compound & symmetry & system & theory & remark & result \\
\hline
fluorinated bixbyite In2O3(111), with 10.1 F per nm² & - & recoil ejection of O from the surface, one trajectory with 8.522 eV imparted along the outward normal to O lying 2.36 Å below the uppermost atom and held to the surface by 4 O-In bonds, 1.78 nm² surface cell at 0 K & r2SCAN molecular dynamics & - & O kinetic energy perpendicular to the surface at 5.37 fs 8.00 eV; O kinetic energy perpendicular to the surface at 11.05 fs 6.67 eV; O kinetic energy perpendicular to the surface at 16.34 fs 4.90 eV; O kinetic energy perpendicular to the surface at 24.33 fs 2.53 eV; O kinetic energy perpendicular to the surface at 35.29 fs 1.49 eV; O kinetic energy perpendicular to the surface at 49.17 fs 0.87 eV \\
amorphous 1:4:1 indium-gallium-zinc oxide & - & O atom (bonded to 1 In and 2 Ga; to 1 In, 1 Ga and 1 Zn without the defect; 1.41 Å from the defect) at interstitial H (charge -1; as a hydroxyl; nearest metals Ga at 2.3 Å, Ga at 2.5 Å, Ga at 2.5 Å, Ga at 2.9 Å and In at 3.3 Å) & HSE06 on r2SCAN geometries & such values missed their lab check; a learned potential made the glass; metals trap two of the electrons, and in HSE06 such forms are almost never as stable as charge +1; includes a lasting rearrangement of the glass & ¹⁷O C_Q -3.31 MHz \\
layered perovskite Sr$_{4}$Ti$_{3}$O$_{10}$ (Ruddlesden-Popper type) with Ca occupying 1 of the Sr sites in every 2 formula units & - & stress-free, space group P1, the ideal Ruddlesden-Popper cell's axes a ≤ b, single domain at 0 K and fixed strain & DFT-LDA & the same calculation in r2SCAN+rVV10 missed its lab check; the cell is polar, so this may be a frozen ferroelectric's response & smallest eigenvalue of the static dielectric tensor 37.2; middle eigenvalue of ε$_{static}$ 125; largest eigenvalue of the static dielectric tensor 169 \\
monoclinic ZrO2 & P21/c & Pd on Zr's site, net spin 1 μB at charge -1 and 0 μB at charge -2, in a metastable form at charge -1 & HISS & such values missed their lab check & E$_{rel}$ (q = -1, from the q = -2 geometry) 0.99 eV; Huang–Rhys factor on the q = -1 potential energy surface, starting from the q = -2 structure 41; effective harmonic phonon energy of the q = -1 potential energy curve in the -1/-2 configuration coordinate diagram 19 meV; E$_{rel}$ (q = -2, from the q = -1 geometry) 1.52 eV; Huang–Rhys factor on the q = -2 potential energy surface, starting from the q = -1 structure 54; effective harmonic phonon energy of the q = -2 potential energy curve in the -1/-2 configuration coordinate diagram 24 meV \\
hydroxylated (101) face of α-cristobalite SiO$_{2}$ with 4.9 OH nm⁻² present as single silanols & - & band of the bend of OH bonded to Si (mixed with the Si-O stretch of OH bonded to Si; motion of the slab's own bonds; 3 modes per cell) at the reacting site before the step O-H* + Hf(OMe)4 → O-Hf(OMe)3* + MeOH, A$_{cell}$ = 1.6 nm² & r2SCAN+rVV10 & such values missed their lab check in r2SCAN+rVV10 & intensity-weighted harmonic frequency ΣI_iω_i/ΣI_i 982 cm-1 \\
dinickel silicide (Ni$_{2}$Si) & #62 & vacancy-mediated migration of vanadium, at a Ni lattice site with a paired Ni vacancy, cell axes ordered b < a < c & r2SCAN meta-GGA & this method missed its lab check & Q at fixed vacancy concentration 1.59 eV \\
O vacancy with added F near the interface of orthorhombic Hf$_{0.5}$Zr$_{0.5}$O$_{2}$(100) on amorphous SiO$_{2}$ & - & depth into orthorhombic Hf$_{0.5}$Zr$_{0.5}$O$_{2}$ from interface 2: 0.3 Å & HISS & one site in one model; the defect moves or rebonds away from this site; includes a wider rearrangement of the stack; not checked against measurements & reaction energy of passivation, atoms exchanged with F$_{2}$ molecules (negative if exothermic), E$_{F}$ at gap center of orthorhombic Hf$_{0.5}$Zr$_{0.5}$O$_{2}$ -3.84 eV; passivation reaction energy (negative if exothermic) from HF, releasing 1/2 H2 (Fermi level at mid-gap of orthorhombic Hf0.5Zr0.5O2) -0.80 eV \\
AlN(10-10), with one OH on each top Al and one H on each top N, after adsorbing 8.6 HCl per nm² & - & removal of one surface atom as AlCl3(g), 0.93 nm² cell & rev-vdW-DF2//r2SCAN+rVV10 & not checked against measurements; a rebuilt layer, which a real surface needn't reach; an upper bound; the starting surface has a lower form & minimum removal energy over the sites sampled, any ligands coming from the surface 2.59 eV \\
titanium dioxide (TiO$_{2}$) & #141 & anatase, [100] shear on (010) under otherwise stress-free conditions & r2SCAN meta-GGA & - & small-strain shear modulus 65 GPa \\
reaction Ir(EtCp)(CO)2* → Ir(CO)2* + (EtCp)* on Ir(111) & - & - & rev-vdW-DF2 & this method missed its lab check; an adsorbate's ring lies on the surface, and has nearly left its metal & forward activation barrier from the adsorbed reactant 0.39 eV \\
InGaZnO$_{4}$ (amorphous, low density, 4.75 g/cm³) & - & O atom (neighbours Ga at 1.84 Å (which has 4 O), In at 2.11 Å (6 O), In at 2.20 Å (5 O)), non-defective cell, melt-quench realization 7, spectrum broadened by 1 eV, photon energies calibrated using the experimental ZnO peak & r2SCAN with a full core hole & not checked against measurements; a learned potential made the glass & σ$_{peak}$ (O K-edge absorption, 1st of 3 peaks) 1.22 Mb; cross section at the 2nd of 3 maxima in the O K-edge NEXAFS 0.72 Mb; photoabsorption cross-section σ at the 3rd of 3 O K-edge peaks 0.52 Mb \\
amorphous 5:1:3 indium-gallium-zinc oxide & - & 24 Zn atoms, pristine, quenched model 6 & r2SCAN meta-GGA & not checked against measurements; a learned potential made the glass & standard deviation of the initial-state Zn 1s core-level shift across atoms 0.19 eV; lowest Zn 1s binding energy relative to the mean over Zn atoms (initial state) -0.41 eV; maximum initial-state Zn 1s CLS (site BE minus the atoms' mean BE) 0.41 eV \\